First-principles data

Compound, Space group, System, Functional, Result, observed
IrCo₂Si₆, P3̄m1, -, DFT (LDA), N(E) within ~0.2 eV of E_F 0.332 states/eV per atom, -
MnTiO3, R3c, at 2 GPa, DFT-r2SCAN, lattice parameter a 5.161 Å; cell length c 13.73 Å; theoretical density 4.743 g/cm^3; mean NN distance 1.913 Å; minimum first-shell distance around Mn 2.084 Å; maximum distance from Mn to its first-shell neighbors 2.240 Å, "MnTiO3 (II, R3c) at ambient pressure: a = 5.205, c = 13.699 Å (298 K); MnTiO3 (LiNbO3 structure (MnTiO3-II), R3c) at ambient pressure: density 4.68 g/cm³"